We ran DFT (PBE) on cubic strontium magnesium tungstate and found that its V/N is 12.8 A^3/atom.